Simulation summary

We ran HSE06 on monoclinic KLaZrTiO₆ (P2/m) (at 1.5 GPa) and found that its computed lowest direct bandgap is 3.981 eV.

We ran LDA on trigonal TiAsCl (P3m1) and found that its directionally averaged hole effective mass (harmonic mean) is 1.373 mₑ, its modulus of rigidity (Hill average) is 26.03 GPa, its Young's modulus (Voigt–Reuss–Hill average) is 63.70 GPa, its elastic stiffness constant C11 is 114.4 GPa and its elastic stiffness constant C12 is 27.18 GPa.

When Na3AlP2 (C2/c) is calculated with r2SCAN (remark: doubtful), the directionally averaged hole effective mass (harmonic mean) is 1.574 mₑ.

When trigonal YGdO₃ (P3m1) is calculated with PBEsol, the volume per atom is 13.6 Å^3/atom.

We ran PBE on trigonal Hf₂ZrNb₃N₆ (P3m1) and found that its density of states within about 0.4 eV of the Fermi energy is 0.376 states/eV per atom.

We ran r2SCAN on trigonal Mg₃SSeTe (P3m1) and found that its conduction-band effective mass is 0.25 mₑ.

When orthorhombic Mn₂PbNb₂O₉ (Cmc2₁) is calculated with PBE+U, the unit-cell parameter a is 24.14 Å, the unit cell dimension b is 5.663 Å and the c-axis lattice parameter is 5.560 Å.

When rhombohedral Hf₅Al₂C₃ (R3̄m) ((0001) biaxial strain, ε = +0.5%) is calculated with PET-OMAD-S (machine-learned potential), the volume per atom is 15.6 Å^3/atom.